First-principles data

crystal & symmetry & theory & ε1 at 633 nm & imaginary part of the dielectric function at 633 nm \\
\hline
La2GaGe & Amm2, No. 38 & DFT (r2SCAN) & 7.8 & 18 \\
La5Ge5Si2 & C2/m, No. 12 & DFT (r2SCAN) & 2.5 & 22 \\
La3Pt8Sb & R3m, No. 160 & DFT (r2SCAN) & 6.4 & 23 \\
Sc3Pd12Al & P4/mmm, No. 123 & DFT (r2SCAN) & 17 & 26 \\